{"formula": "La4SbSe3", "sg": "I4/mmm, no. 139", "xc": "hybrid DFT (HSE06)", "density of states within about 0.4 eV of the Fermi energy [states/eV per atom]": 0.438}
{"formula": "K2NiF4-type dicalcium silicate", "sg": "I4/mmm, no. 139", "case": "(001)-oriented surface, 11.6 Å thick", "xc": "MACE-MPA-0 (machine-learned potential)", "surface energy [J m⁻²]": 0.77}
{"formula": "ordered Sb2Se0.5Te2.5", "sg": "Cm, no. 8", "case": "Se_Te× defect (site 3 of 5), 30-atom supercell, elemental reference states", "xc": "r2SCAN+D4", "remark": "doubtful: it includes the strain energy of another functional's geometry", "ΔEf [eV]": -0.28}
{"formula": "Tl2MnBr4Cl2", "sg": "I4/mmm, no. 139", "xc": "PBEsol+SOC", "total magnetic moment per atom [μ_B/atom]": 0.33}